DFT results

We ran r²SCAN on a Ga atom (bonded to 4 O; 1.85 Å from the defect) at an O vacancy (charge +2; the missing O was bonded to 2 Ga and 1 Zn; nearest metals Ga at 1.9 Å, Zn at 1.9 Å, Ga at 2.0 Å, Zn at 3.2 Å and Zn at 3.3 Å) in a-InGaZnO$_4$ (cooling rate 3 K/ps) (remark: not checked against measurements; a learned potential made the glass; without the cell's charged background, about 0.2 eV higher per unit of positive charge; with the core hole its sign may differ) and found that its initial-state chemical shift of the Ga 1s binding energy from its mean in the defect-free film is -0.02 eV and its initial-state Ga 1s core-level binding energy shift relative to the same atom in the defect-free structure is -0.07 eV.